r2SCAN+rVV10 with HSE06 band edges gives P2/c InTaO4(11-1) on C2221 BaNb2O6(001) a valence offset (film less substrate) of -0.26 eV and a conduction offset (film less substrate) of 0.76 eV.
r2SCAN+rVV10 with HSE06 band edges predicts that tetragonal CaCrO4(100) deposited on tetragonal MgF2(100) has a valence offset (film less substrate) of 2.22 eV and a conduction offset (film less substrate) of -3.85 eV.
r2SCAN+rVV10 with HSE06 band edges predicts that orthorhombic Zn2SnO4(001) [spinel (100)] deposited on tetragonal MgF2(110) has a valence offset (film less substrate) of 3.95 eV and a conduction offset (film less substrate) of -2.87 eV.
r2SCAN+rVV10 with HSE06 band edges predicts that I-42d CuBSe2(110) on R-3c FeBO3(10-14) has a valence offset (film less substrate) of 2.30 eV and a conduction offset (film less substrate) of 0.91 eV.
HSE06 predicts that tetragonal Ga2AsP(100) [zincblende (110)] deposited on cubic ZnS(110) (remark: not checked against measurements) has a valence offset (film less substrate) of 1.44 eV and a conduction offset (film less substrate) of -0.20 eV.
r2SCAN+rVV10 with HSE06 band edges predicts that monoclinic Y2MoO6(100) deposited on monoclinic YTaO4(001) has a valence offset (film less substrate) of 0.68 eV and a conduction offset (film less substrate) of -1.62 eV.
r2SCAN+rVV10 with HSE06 band edges predicts that orthorhombic AlGaN2(010) [wurtzite (10-10)] deposited on orthorhombic Ag2SeO4(001) has a valence offset (film less substrate) of -0.27 eV and a conduction offset (film less substrate) of 2.09 eV.
r2SCAN+rVV10 with HSE06 band edges predicts that hexagonal AlN(10-10) deposited on trigonal Ce2N2Se(01-11) has a valence offset (film less substrate) of -1.94 eV and a conduction offset (film less substrate) of 1.83 eV.
r2SCAN+rVV10 with HSE06 band edges predicts that orthorhombic Rh2O3(100) deposited on orthorhombic Y3TaO7(010) has a valence offset (film less substrate) of 0.31 eV and a conduction offset (film less substrate) of -2.19 eV.
r2SCAN+rVV10 with HSE06 band edges predicts that hexagonal CdSe(11-20) deposited on HfO2(010) (Pbca) has a valence offset (film less substrate) of 2.41 eV and a conduction offset (film less substrate) of -2.15 eV.
r2SCAN+rVV10 with HSE06 band edges gives I41/a NbO2(101) on P-3m1 ZrSe2(0001) a valence offset (film less substrate) of -0.59 eV and a conduction offset (film less substrate) of 0.08 eV.
r2SCAN+rVV10 with HSE06 band edges predicts that I-42m Cu2HgSiTe4(001) on Fm-3m Mg2Ge(110) has a valence offset (film less substrate) of -0.49 eV and a conduction offset (film less substrate) of -0.22 eV.
r2SCAN+rVV10 with HSE06 band edges predicts that tetragonal MnO2(110) deposited on tetragonal InGaSb2(100) [zincblende (110)] has a valence offset (film less substrate) of -1.64 eV and a conduction offset (film less substrate) of 0.02 eV.
r2SCAN+rVV10 with HSE06 band edges predicts that monoclinic SrBi2O4(100) deposited on rhombohedral RbNdS2(10-14) (remark: 4f levels left out) has a valence offset (film less substrate) of -0.38 eV and a conduction offset (film less substrate) of 0.08 eV.
r2SCAN+rVV10 with HSE06 band edges gives Pnma YF3(010) on P-4m2 InGaSb2(100) [zincblende (110)] a valence offset (film less substrate) of -6.45 eV and a conduction offset (film less substrate) of 3.75 eV.
r2SCAN+rVV10 with HSE06 band edges gives C2/m ZnV2O6(10-1) on F-43m BN(110) a valence offset (film less substrate) of -1.10 eV and a conduction offset (film less substrate) of -3.31 eV.